Formula  Space group  Case  Functional  Remark  Result
amorphous indium-zinc oxide (2:1 In:Zn)  -  In atom (with a share of the trapped electrons; neighbours O at 2.05, 2.17, 2.19 and 2.40 Å; nearest metal In at 2.94 Å; 1.55 Å from the defect) at an O vacancy (charge 0; the missing O was bonded to 2 In and 1 Zn; nearest metals In at 1.5 Å, In at 1.9 Å, Zn at 2.1 Å, Zn at 3.6 Å and In at 3.6 Å)  r2SCAN ΔSCF  not checked against measurements; a learned potential made the glass; includes a lasting rearrangement of the glass  core-level In 3d binding-energy shift (relative to its element's mean in the defect-free film) -0.28 eV
amorphous In-Ga-Zn oxide (In:Ga:Zn = 5:1:6)  -  In atom (with a share of the trapped electrons; neighbours O at 2.17, 2.19, 2.20, 2.27 and 2.38 Å; nearest metal Zn at 2.71 Å; 2.01 Å from the defect) at an O vacancy holding one H (charge -1; as H on metal; the missing O was bonded to 1 In, 1 Ga and 2 Zn; nearest metals Ga at 1.5 Å, Zn at 1.9 Å, In at 2.0 Å, Zn at 2.7 Å and Zn at 2.8 Å)  r2SCAN ΔSCF  not checked against measurements; a learned potential made the glass; it may ionize in a larger cell; metals trap two of the electrons, and in HSE06 such forms are almost never as stable as charge +1; without the cell's charged background, about 0.2 eV higher per unit of positive charge  core-level In 3d binding-energy shift (relative to its element's mean in the defect-free film) -0.14 eV
amorphous phase of In-Ga-Zn-O with 10:1:1 cation stoichiometry  -  random atom, undefected  LAK ΔSCF on r2SCAN geometries  not checked against measurements; a learned potential made the glass  core-level In 3d binding-energy shift (relative to its element's mean in the defect-free film, mean over 14 sites) 0.05 eV; core-level In 3d binding-energy shift (relative to its element's mean in the defect-free film, lowest of 14 sites) -0.27 eV; core-level In 3d binding-energy shift (relative to its element's mean in the defect-free film, highest of 14 sites) 0.32 eV; scatter (1σ) of the core-level In 3d binding-energy shift (over 14 sites) 0.17 eV; core-level In 3d binding-energy shift (relative to its element's mean in the defect-free film, mean over the 6 sites where it's bonded to 5 O) 0.11 eV; core-level In 3d binding-energy shift (relative to its element's mean in the defect-free film, mean over the 8 sites where it's bonded to 6 O) 0.02 eV
amorphous indium-gallium oxide (3:1 In:Ga)  -  In atom (neighbours O at 2.10, 2.10, 2.21, 2.27 and 2.50 Å; H at 1.84 Å; nearest metal Ga at 3.10 Å; 1.84 Å from the defect) at interstitial H (charge -1; as H on metal; nearest metals In at 1.8 Å, In at 2.3 Å, Ga at 2.4 Å, Ga at 2.6 Å and Ga at 2.9 Å)  LAK ΔSCF on r2SCAN geometries  not checked against measurements; a learned potential made the glass; it may ionize in a larger cell; usually not the lowest form at this charge; without the cell's charged background, about 0.2 eV higher per unit of positive charge  core-level In 3d binding-energy shift (relative to its element's mean in the defect-free film) -0.61 eV
amorphous In-Zn oxide (In:Zn = 5:1)  -  In atom (neighbours O at 2.07, 2.08, 2.35 and 2.41 Å; H at 1.81 Å; nearest metal In at 3.22 Å; 1.81 Å from the defect) at an O vacancy with one H 2.8 Å away (charge -1; as H on metal; the missing O was bonded to 2 In and 1 Zn; the metals nearest to the vacant site are In at 1.8 Å, Zn at 1.9 Å, In at 2.5 Å, Zn at 2.7 Å and In at 3.6 Å)  r2SCAN ΔSCF  not checked against measurements; a learned potential made the glass; it may ionize in a larger cell; metals trap two of the electrons, and in HSE06 such forms are almost never as stable as charge +1; without the cell's charged background, about 0.2 eV higher per unit of positive charge  core-level In 3d binding-energy shift (relative to its element's mean in the defect-free film) 0.06 eV
amorphous indium-gallium oxide (2:1 In:Ga)  -  In atom (neighbours O at 1.99, 2.03, 2.07 and 2.22 Å; nearest metal Ga at 3.00 Å; 2.51 Å from the defect) at an O vacancy (charge +2; the missing O was bonded to 3 In; nearest metals In at 2.2 Å, In at 2.3 Å, In at 2.5 Å, In at 3.4 Å and In at 3.4 Å)  HSE06 ΔSCF on r2SCAN geometries  not checked against measurements; a learned potential made the glass; without the cell's charged background, about 0.2 eV higher per unit of positive charge  core-level In 3d binding-energy shift (relative to its element's mean in the defect-free film) 0.82 eV
amorphous InGaZnO4 (cooled at 270 K/ps)  -  In atom (with a share of the trapped electrons; neighbours O at 2.10, 2.13, 2.26 and 2.47 Å; nearest metal In at 2.75 Å; 2.95 Å from the defect) at interstitial H (charge -1; as a hydroxyl; nearest metals Zn at 2.3 Å, Zn at 2.4 Å, In at 3.0 Å, Ga at 3.0 Å and In at 3.0 Å)  HSE06 ΔSCF on r2SCAN geometries  not checked against measurements; a learned potential made the glass; metals trap two of the electrons, and in HSE06 such forms are almost never as stable as charge +1; without the cell's charged background, about 0.2 eV higher per unit of positive charge  core-level In 3d binding-energy shift (relative to its element's mean in the defect-free film) -0.41 eV
amorphous Al2O3 on amorphous InGaZnO4  -  In atom (bonded to 5 O at 2.11 to 2.41 Å and 1 Cl at 2.58 Å; bonded to the added Cl; 0.4 Å into the amorphous Al2O3 from the interface) at an O vacancy with added Cl (charge +1; 2.1 Å into the amorphous Al2O3 from the interface) in a stack  r2SCAN ΔSCF on HSE06 geometries  atoms' shifts narrowly missed their lab check; one small model of the interface; includes a wider rearrangement of the stack  core-level In 3d binding-energy shift (relative to the same atom without the defect) 0.74 eV
amorphous indium-zinc oxide (1:2 In:Zn)  -  In atom (with a share of the trapped electrons; neighbours O at 2.06, 2.09 and 2.31 Å; nearest metal Zn at 2.56 Å; 3.11 Å from the defect) at interstitial H (charge -1; as a hydroxyl; nearest metals Zn at 2.5 Å, Zn at 2.7 Å, In at 2.8 Å, Zn at 2.8 Å and In at 3.1 Å)  r2SCAN ΔSCF  not checked against measurements; a learned potential made the glass; it may ionize in a larger cell; metals trap two of the electrons, and in HSE06 such forms are almost never as stable as charge +1; includes a lasting rearrangement of the glass; without the cell's charged background, about 0.2 eV higher per unit of positive charge  core-level In 3d binding-energy shift (relative to its element's mean in the defect-free film) -0.89 eV
amorphous indium-zinc oxide (1:3 In:Zn)  -  In atom (neighbours O at 2.05, 2.12, 2.14, 2.18 and 2.24 Å; nearest metal Zn at 2.93 Å), undefected host, quenched structure no. 6  r2SCAN ΔSCF  not checked against measurements; a learned potential made the glass  core-level In 3d binding-energy shift (relative to its element's mean in the defect-free film) -0.03 eV
amorphous phase of In-Ga-Zn-O with 1:2:1 cation stoichiometry  -  In atom (with a share of the trapped electrons; neighbours O at 2.08, 2.19, 2.31 and 2.38 Å; nearest metal Ga at 2.71 Å; 3.11 Å from the defect) at an O vacancy holding one H (charge -1; as H on metal; the missing O was bonded to 1 In and 2 Ga; nearest metals Ga at 1.9 Å, In at 2.0 Å, Ga at 2.5 Å, Zn at 2.7 Å and In at 3.1 Å)  LAK ΔSCF on r2SCAN geometries  not checked against measurements; a learned potential made the glass; metals trap two of the electrons, and in HSE06 such forms are almost never as stable as charge +1; includes a lasting rearrangement of the glass; without the cell's charged background, about 0.2 eV higher per unit of positive charge  core-level In 3d binding-energy shift (relative to its element's mean in the defect-free film) -0.31 eV
amorphous phase of In-Ga-Zn-O with 2:1:1 cation stoichiometry  -  In atom (neighbours O at 2.12, 2.18, 2.21 and 2.31 Å; H at 1.74 Å; nearest metal Ga at 3.02 Å; 1.74 Å from the defect) at an O vacancy with one H 2.1 Å away (charge -1; as H on metal; the missing O was bonded to 2 In and 1 Ga; the metals nearest to the vacant site are Ga at 1.5 Å, In at 1.7 Å, In at 2.3 Å, Ga at 3.8 Å and In at 3.9 Å)  LAK ΔSCF on r2SCAN geometries  not checked against measurements; a learned potential made the glass; metals trap two of the electrons, and in HSE06 such forms are almost never as stable as charge +1; without the cell's charged background, about 0.2 eV higher per unit of positive charge  core-level In 3d binding-energy shift (relative to its element's mean in the defect-free film) 0.08 eV
zinc-blende ZnSe  F-43m  In on Zn's site next to a vacancy of Zn, charge -1, atom: In with 4 Se at 2.53 to 2.62 Å, part of the defect  r2SCAN ΔSCF  such values missed their lab check, which had only other elements  core-level In 3d binding-energy shift (relative to In on Zn's site at charge +1) -0.78 eV; initial-state part of the In 3d shift (relative to In on Zn's site at charge +1) -0.78 eV; final-state (screening) part of the In 3d shift (relative to In on Zn's site at charge +1) 0.00 eV
amorphous phase of In-Ga-Zn-O with 2:1:3 cation stoichiometry  -  In atom (with a share of the trapped electrons; neighbours O at 2.06, 2.18 and 2.19 Å; nearest metal In at 2.74 Å; 4.54 Å from the defect) at interstitial H (charge -1; as a hydroxyl; nearest metals Zn at 2.4 Å, Zn at 2.5 Å, Ga at 2.5 Å, In at 2.8 Å and Ga at 3.0 Å)  LAK ΔSCF on r2SCAN geometries  not checked against measurements; a learned potential made the glass; metals trap two of the electrons, and in HSE06 such forms are almost never as stable as charge +1; includes a lasting rearrangement of the glass; without the cell's charged background, about 0.2 eV higher per unit of positive charge  core-level In 3d binding-energy shift (relative to its element's mean in the defect-free film) -0.07 eV
bilayer model 2 of a-SiO₂ on top of a-InGaZnO₄  -  In atom (bonded to 6 O at 2.07 to 2.38 Å; 3.4 Å from the defect's centre; 0.1 Å into the amorphous InGaZnO4 from the interface) at an O vacancy with added H and F (charge +2; 0.9 Å into the amorphous InGaZnO4 from the interface) in a stack  PBEsol ΔSCF on HSE06 geometries  atoms' shifts narrowly missed their lab check; one small model of the interface  core-level In 3d binding-energy shift (relative to the same atom without the defect) 0.52 eV; initial-state part of the In 3d shift (relative to the same atom without the defect) 0.59 eV; final-state (screening) part of the In 3d shift (relative to the same atom without the defect) -0.07 eV
amorphous indium-zinc oxide (1:1 In:Zn)  -  nearest metal to an H on metal at an O vacancy holding two H (charge 0)  LAK ΔSCF on r2SCAN geometries  not checked against measurements; a learned potential made the glass; some sites aren't minima in HSE06; some sites include a lasting rearrangement of the glass  core-level In 3d binding-energy shift (relative to its element's mean in the defect-free film, mean over 8 sites where that is In) 0.00 eV; core-level In 3d binding-energy shift (relative to its element's mean in the defect-free film, lowest of 8 sites where that is In) -0.18 eV; core-level In 3d binding-energy shift (relative to its element's mean in the defect-free film, highest of 8 sites where that is In) 0.17 eV; scatter (1σ) of the core-level In 3d binding-energy shift (over 8 sites where that is In) 0.12 eV; core-level Zn 2p binding-energy shift (relative to its element's mean in the defect-free film, mean over 5 sites where that is Zn) 0.09 eV; core-level Zn 2p binding-energy shift (relative to its element's mean in the defect-free film, lowest of 5 sites where that is Zn) -0.27 eV
amorphous phase of In-Ga-Zn-O with 5:1:3 cation stoichiometry  -  In atom (neighbours O at 2.06, 2.13, 2.16 and 2.20 Å; H at 1.85 Å; nearest metal Zn at 3.10 Å; 1.85 Å from the defect) at an O vacancy holding one H (charge -1; as H on metal; the missing O was bonded to 4 In; nearest metals In at 1.8 Å, In at 1.9 Å, In at 2.1 Å, In at 2.8 Å and Ga at 3.7 Å)  HSE06 ΔSCF on r2SCAN geometries  not checked against measurements; a learned potential made the glass; it may ionize in a larger cell; metals trap two of the electrons, and in HSE06 such forms are almost never as stable as charge +1; without the cell's charged background, about 0.2 eV higher per unit of positive charge  core-level In 3d binding-energy shift (relative to its element's mean in the defect-free film) -0.05 eV
amorphous phase of In-Ga-Zn-O with 3:2:1 cation stoichiometry  -  In atom (with a share of the trapped electrons; neighbours O at 2.04, 2.08, 2.18 and 2.24 Å; H at 2.27 Å; nearest metal In at 2.97 Å; 2.27 Å from the defect) at an O vacancy holding one H (charge -1; as H on metal; the missing O was bonded to 1 In, 2 Ga and 1 Zn; nearest metals Ga at 1.8 Å, Ga at 2.2 Å, In at 2.5 Å, Ga at 3.0 Å and Zn at 3.2 Å)  HSE06 ΔSCF on r2SCAN geometries  not checked against measurements; a learned potential made the glass; it may ionize in a larger cell; metals trap two of the electrons, and in HSE06 such forms are almost never as stable as charge +1; includes a lasting rearrangement of the glass; without the cell's charged background, about 0.2 eV higher per unit of positive charge  core-level In 3d binding-energy shift (relative to its element's mean in the defect-free film) -0.14 eV
amorphous phase of In-Ga-Zn-O with 1:4:1 cation stoichiometry  -  nearest metal to an H on metal at interstitial H (charge -1)  HSE06 ΔSCF on r2SCAN geometries  not checked against measurements; a learned potential made the glass; without the cell's charged background, about 0.2 eV higher per unit of positive charge; some sites include a lasting rearrangement of the glass; most sites probably have a lower form  core-level In 3d binding-energy shift (relative to its element's mean in the defect-free film, mean over 6 sites where that is In) -0.19 eV; core-level In 3d binding-energy shift (relative to its element's mean in the defect-free film, lowest of 6 sites where that is In) -0.52 eV; core-level In 3d binding-energy shift (relative to its element's mean in the defect-free film, highest of 6 sites where that is In) 0.17 eV; core-level In 3d binding-energy shift (relative to its element's mean in the defect-free film, mean over the 3 sites where it's bonded to 4 O and 1 H) -0.22 eV; core-level In 3d binding-energy shift (relative to its element's mean in the defect-free film, mean over the 3 sites where it's bonded to 5 O and 1 H) -0.15 eV; core-level Zn 2p binding-energy shift (relative to its element's mean in the defect-free film, mean over 5 sites where that is Zn) 0.00 eV
amorphous HfO2 on amorphous In3GaZn2O8  -  In atom (bonded to 5 O at 2.11 to 2.25 Å; 2.4 Å from the defect's centre; 0.1 Å into the amorphous In3GaZn2O8 from the interface) at an O vacancy (charge +2; 0.7 Å into the amorphous In3GaZn2O8 from the interface) in a stack  HSE06 ΔSCF  atoms' shifts narrowly missed their lab check; one small model of the interface; not converged with the cell's size  core-level In 3d binding-energy shift (relative to the same atom without the defect) 0.67 eV
amorphous phase of In-Ga-Zn-O with 4:2:3 cation stoichiometry  -  In atom (with a share of the trapped electrons; neighbours O at 2.13, 2.23, 2.25 and 2.27 Å; nearest metal Zn at 2.78 Å; 1.54 Å from the defect) at an O vacancy with one H 2.2 Å away (charge -1; as H on metal; the missing O was bonded to 2 In and 2 Ga; the metals nearest to the vacant site are In at 1.5 Å, Zn at 1.7 Å, In at 2.3 Å, Ga at 2.8 Å and Ga at 3.7 Å)  HSE06 ΔSCF on r2SCAN geometries  not checked against measurements; a learned potential made the glass; metals trap two of the electrons, and in HSE06 such forms are almost never as stable as charge +1; without the cell's charged background, about 0.2 eV higher per unit of positive charge  core-level In 3d binding-energy shift (relative to its element's mean in the defect-free film) 0.07 eV
amorphous phase of In-Ga-Zn-O with 2:3:1 cation stoichiometry  -  In atom (neighbours O at 2.13, 2.14, 2.16, 2.19, 2.19 and 2.62 Å; nearest metal Ga at 3.04 Å; 1.94 Å from the defect) at an O vacancy (charge +2; the missing O was bonded to 1 In and 2 Ga; nearest metals In at 1.9 Å, Ga at 2.5 Å, Ga at 2.6 Å, Ga at 3.0 Å and Ga at 3.3 Å)  r2SCAN ΔSCF  not checked against measurements; a learned potential made the glass; without the cell's charged background, about 0.2 eV higher per unit of positive charge  core-level In 3d binding-energy shift (relative to its element's mean in the defect-free film) 0.50 eV
amorphous indium-gallium oxide (1:1 In:Ga)  -  In atom (with a share of the trapped electrons; neighbours O at 2.07, 2.17, 2.48 and 2.62 Å; nearest metal In at 2.73 Å; 2.67 Å from the defect) at interstitial H (charge -1; as a hydroxyl; nearest metals Ga at 2.4 Å, Ga at 2.6 Å, Ga at 2.6 Å, In at 2.7 Å and In at 3.4 Å)  HSE06 ΔSCF on r2SCAN geometries  not checked against measurements; a learned potential made the glass; metals trap two of the electrons, and in HSE06 such forms are almost never as stable as charge +1; without the cell's charged background, about 0.2 eV higher per unit of positive charge  core-level In 3d binding-energy shift (relative to its element's mean in the defect-free film) -0.31 eV
monoclinic hafnium(IV) oxide  #14  In_Hf-V_O, charge -3, on the O site with 3 Hf at 2.04 to 2.14 Å, atom: In with 4 O at 2.14 to 2.77 Å, part of the defect  r2SCAN ΔSCF  such values missed their lab check, which had only other elements  core-level In 3d binding-energy shift (relative to In on Hf's site at charge -1) -1.02 eV; initial-state part of the In 3d shift (relative to In on Hf's site at charge -1) -0.25 eV; final-state (screening) part of the In 3d shift (relative to In on Hf's site at charge -1) -0.77 eV